crystal & system & theory & remark & reaction entropy at 298 K and 1 bar [J/(mol K)] & zero-point contribution to the reaction enthalpy [kJ/mol] \\
\hline
homogeneous gas reaction OsO4 + BH3 → OsH(O)3(BH2O) (addition route) & - & ωB97X-D3(BJ) & - & -123.5 & 12.6 \\
ligand-exchange pathway from MoF5 + AlH3 to MoHF4 + AlH2F in the gas phase & - & ωB97X-D3(BJ) & - & 10.4 & 6.1 \\
ligand-exchange pathway from Nb(CH3)3Cl2 + Si2H6 to NbH(CH3)2Cl2 + CH3SiH2SiH3 in the gas phase & - & ωB97X-D3(BJ) & - & 21.7 & 3.1 \\
vapor-phase conversion of Mo(CO)5 into MoH(SiHCl2)(CO)5 via SiH2Cl2 oxidative addition & - & ωB97X-D3(BJ) & the bond is only partly broken in the product & -165.6 & 3.9 \\
oxidative addition reaction [Ir(cod)(acac)] + H2 → [IrH2(cod)(acac)] in the gas phase & acac: acetylacetonate, cod: 1,5-cyclooctadiene & ωB97X-D3(BJ) & - & -114.7 & 22.8 \\
the gas-phase ligand exchange Rh(acac)3 + AlH3 → RhH(acac)2 + AlH2(acac) & acac: acetylacetonate & ωB97X-D3(BJ) & - & 44.4 & 8.6 \\
gas-phase oxidative addition Ir(C2H4)(acac) + NH3 → IrH(C2H4)(acac)(NH2) & acac: acetylacetonate & ωB97X-D3(BJ) & - & -157.4 & 6.5 \\
the gas-phase oxidative addition CoCp(CO) + H2 → CoH2Cp(CO) & - & ωB97X-D3(BJ) & - & -138.4 & 19.8 \\
the gas-phase addition Ta((CH3)3CN)(N(CH3)2)3 + CH3OH → Ta((CH3)3CNH)(N(CH3)2)3(CH3O) & - & ωB97X-D3(BJ) & - & -168.2 & 7.0 \\
the gas-phase addition MoO2Cl2 + Si2H6 → MoO(SiH3O)(SiH3)Cl2 & - & ωB97X-D3(BJ) & - & -151.4 & 9.0 \\
gas-phase reaction Ru(C2H5)Cp(CO)2 + Si(NH2)4 → Ru(NHSi(NH2)3)Cp(CO)2 + C2H6 & second reactant: a molecular model of an amino group; surface modeled: silicon nitride & ωB97X-D3(BJ) & - & -11.2 & -3.2 \\
ligand-exchange pathway from RhH(CO)4 + SiH2Cl2 to RhCl(CO)4 + SiH3Cl in the gas phase & - & ωB97X-D3(BJ) & - & -0.3 & -3.0 \\
gas-phase protolysis Si(CH3)3(N(CH3)2) + HI → SiI(CH3)3 + HN(CH3)2 & - & ωB97X-D3(BJ) & - & 14.1 & 15.2 \\
oxygen atom transfer between Pt(CH3)2 and N2O to give PtO(CH3)2 and N2 in the gas phase & - & ωB97X-D3(BJ) & - & -3.4 & -5.5 \\
ligand-exchange pathway from Hf(CH3O)4 + BH3 to HfH(CH3O)3 + BH2OCH3 in the gas phase & - & ωB97X-D3(BJ) & - & 18.1 & 7.6 \\
the gas-phase ligand exchange ZrCl4 + SiH2I2 → ZrCl3I + SiH2ClI & - & ωB97X-D3(BJ) & - & 14.5 & 0.8 \\
gas-phase reaction Al(CH3CH(CH3)O)(CH3)2 + cyclo[OSiH2OSiH2] → Al(OSiH2OSiH2OCH(CH3)2)(CH3)2 & second reactant: a molecular model of a siloxane ring of two Si; surface modeled: silica & ωB97X-D3(BJ) & the new group bends back onto the metal, which a surface may not allow; the bond is only partly broken in the product & -189.9 & 9.4 \\
the gas-phase reaction CH3CH2SH + SiCl(OSiH3)3 → HCl + Si(OSiH3)3(SCH2CH3) & second reactant: a molecular model of a chloride; surface modeled: silica & ωB97X-D3(BJ) & - & -55.0 & -2.8 \\
gas-phase abstraction reaction of RhCl3 with CH3 to give RhCl2 and CH3Cl & - & ωB97X-D3(BJ) & a ground state's spin is unsure & -3.9 & 17.9 \\
gas-phase ligand exchange Ir(C2H4)2Cp + Al(CH3)3 → Ir(C2H4)2(CH3) + Al(CH3)2Cp & - & ωB97X-D3(BJ) & - & 20.4 & -2.4 \\
gas-phase ligand exchange Rh(C2H4)2Cp + AlH3 → RhH(C2H4)2 + AlH2Cp & - & ωB97X-D3(BJ) & - & 41.2 & 0.0 \\
vapor-phase conversion of CuCl into Cu(C2H5)ClI via CH3CH2I oxidative addition & - & ωB97X-D3(BJ) & a species has a lower, rearranged form; a species is a high-lying triplet, not what would really form & -100.7 & -7.8 \\
ligand-exchange pathway from TaBr5 + Al(CH3)3 to Ta(CH3)Br4 + Al(CH3)2Br in the gas phase & - & ωB97X-D3(BJ) & - & 21.1 & 2.8 \\
gas-phase ligand exchange Al(N(CH3)2)3 + AlH3 → AlH(N(CH3)2)2 + AlH2(N(CH3)2) & - & ωB97X-D3(BJ) & - & 30.4 & 5.2 \\
gas-phase reaction MoOF4 + Si(OH)(OSiH3)3 → Mo(OSi(OSiH3)3)(OH)F4 & second reactant: a molecular model of a lone silanol; surface modeled: silica & ωB97X-D3(BJ) & - & -202.8 & 6.7 \\
gas-phase reaction WF6 + Si(OCH3)(OSiH3)3 → W(CH3O)F5 + SiF(OSiH3)3 & second reactant: a molecular model of a methoxy group; surface modeled: silica & ωB97X-D3(BJ) & - & 13.4 & 0.6 \\
the gas-phase reaction Al(CH3CH(CH3)O)(CH3)2 + cyclo[CH2SiH2CH2SiH2] → Al(CH2SiH2CH2SiH2OCH(CH3)2)(CH3)2 & second reactant: a molecular model of a carbosilane ring of two Si; surface modeled: a low-k organosilicate & ωB97X-D3(BJ) & the new group bends back onto the metal, which a surface may not allow; the bond is only partly broken in the product & -208.3 & 10.6 \\
gas-phase silyl group transfer between GaF3 and SiH2Cl2 producing Ga(SiHCl2)F2 and HF & - & ωB97X-D3(BJ) & - & -4.1 & -0.9 \\
gas-phase silyl group transfer between Zn(C2H5)2 and SiH2Cl2 producing Zn(SiHCl2)(C2H5) and C2H6 & - & ωB97X-D3(BJ) & - & -5.9 & 6.8 \\
gas-phase protolysis Rh(CH2CHCHCH2)Cp + N2H4 → Rh(CH2CHCHCH2)(NH2NH) + CpH & - & ωB97X-D3(BJ) & - & 13.9 & -3.8 \\
the gas-phase ligand exchange HfF4 + AlH(CH3)2 → HfHF3 + Al(CH3)2F & - & ωB97X-D3(BJ) & - & 13.9 & 1.2 \\
gas-phase reaction Si(CH3)3(OCH3) + cyclo[NHSiH2NHSiH2] → Si(CH3)3(NHSiH2NHSiH2OCH3) & second reactant: a molecular model of a silazane ring of two Si; surface modeled: silicon nitride & ωB97X-D3(BJ) & a structure keeps a stray imaginary mode & -155.0 & 6.7 \\